Computed values

| crystal | symmetry | case | functional | shortest bond length of Bi at the dislocation core [Å] | Löwdin charge on Bi at the dislocation core [e] | lowest-energy site to core center distance [Å] | excess Voronoi cell volume at its preferred segregation site in the solute-free core [%] |
|---|---|---|---|---|---|---|---|
| Mo | Im-3m | Bi on Mo's site at the 1/2⟨111⟩ 71° mixed dislocation, Burgers vector 1/2⟨111⟩, line along ⟨111⟩, glide plane (110), one defect per 8.1 Å of line | PBEsol | 2.77 | -0.07 | 2.3 | 12.4 |